Simulation summary

At the LAK level, intermetallic Mn2CoIrNi5 [Cm] (remark: doubtful: it includes the strain energy of another functional's geometry) shows an energy of mixing from Mn2Co2Ni5 and Mn2Ir2Ni5 in the C2/m structure of -13.35 meV/atom.